Calculated properties

LaY2O4 (space group Cmcm) by HSE06 (remark: doubtful: the average over energy may be far from the value at the Fermi level itself, and can even change the other way) -> density of states N(E) averaged over approximately EF ± 0.4 eV 0.131 states/eV per atom
TiNi3Ge2 (space group P63/mmc) by SevenNet-0 (machine-learned potential) -> min. optical phonon freq. at Γ (imag. as negative) 45.42 cm^-1
thortveitite-type Sc2Ge2O7 (space group C2/m, #12) by LDA -> V/N 12.2 Å^3/atom
BeTe (space group P-3m1) by M06-SX -> calculated band-gap energy 2.66 eV; vs measured: BeTe (zinc blende, F-43m): band gap 2.8 eV (300 K, indirect, optical reflection)